Computed values

Ba2HfOS3 (Immm, #71) / PBEsol+U (remark: without LO-TO splitting) / highest Γ-point phonon frequency: 386 cm-1
W-Ru-Al compound WRu4Al3 (I4/mmm, #139), -2.25% uniaxial strain along [100] / PBEsol (remark: without LO-TO splitting) / highest Γ-point phonon frequency: 372 cm-1
thallium magnesium yttrium chloride (TlMgYCl6) (P312, #149) / HSE06 (remark: without LO-TO splitting) / highest Γ-point phonon frequency: 286 cm-1
VMo2S3Se3 (P3m1, #156) / rVV10 (remark: without LO-TO splitting) / highest Γ-point phonon frequency: 366 cm-1
Ni-Cu-Al compound Ni2CuAl (I4/mmm, #139), +1% biaxial strain in the (001) plane / r2SCAN (remark: without LO-TO splitting) / highest Γ-point phonon frequency: 335 cm-1
HgGa2Se4 (mercury gallium selenide) (P-42m, #111) / LDA (remark: without LO-TO splitting) / highest Γ-point phonon frequency: 265 cm-1
Ta-W-Mo compound TaW3Mo4 (Pmmm, #47), on the lattice of TaNb3Mo4 / HSE06 (remark: without LO-TO splitting) / highest Γ-point phonon frequency: 255 cm-1
Na6Al2As3P (Cm) / PBEsol (remark: without LO-TO splitting) / highest Γ-point phonon frequency: 380 cm-1
Cd4LaY (F-43m) / r2SCAN (remark: without LO-TO splitting) / highest Γ-point phonon frequency: 172 cm-1
LiHfNO (Pmmn, #59) / SevenNet-l3i5+D3(BJ) (machine-learned potential) (remark: without LO-TO splitting) / highest Γ-point phonon frequency: 577 cm-1
calcium indium chromium fluoride (CaInCrF6) (P312, #149), on the lattice of CaInVF6 / SevenNet-l3i5 (machine-learned potential) (remark: without LO-TO splitting) / highest Γ-point phonon frequency: 467 cm-1
NH4At (Imm2), +2% biaxial strain in the (001) plane / PBEsol (remark: without LO-TO splitting) / highest Γ-point phonon frequency: 3281 cm-1
ordered Ge2.5Si0.5C (R3m, #160) / PET-OMat-S (machine-learned potential) (remark: without LO-TO splitting) / highest Γ-point phonon frequency: 639 cm-1
Pt-Cd-Ga compound Pt2CdGa (P4/mmm, #123) / r2SCAN (remark: without LO-TO splitting) / highest Γ-point phonon frequency: 213 cm-1
Pb3Hg2SSe4 (R3m, #160) / PBEsol (remark: without LO-TO splitting) / highest Γ-point phonon frequency: 214 cm-1
HfVSe3Te (P3m1, #156), on the lattice of HfSnSe3Te / r²SCAN+D3(BJ) (remark: without LO-TO splitting) / highest Γ-point phonon frequency: 206 cm-1